Q: What does DFT (r2SCAN) give for an In atom (bonded to 5 O; to 6 O without the defect; 2.71 Å from the defect) at an O vacancy holding two H (charge +2; as one H on metal and a hydroxyl; the missing O was bonded to 1 In, 1 Ga and 2 Zn; nearest metals Ga at 1.8 Å, Zn at 2.1 Å, In at 2.3 Å, Zn at 2.5 Å and Zn at 3.3 Å) in InGaZnO4 (amorphous, quench rate = 270 K/ps) (remark: such values missed their lab check, which had only other elements; a learned potential made the glass)?
A: The C_Q(¹¹⁵In) is 326 MHz and the asymmetry parameter η of the electric field gradient tensor is 0.09.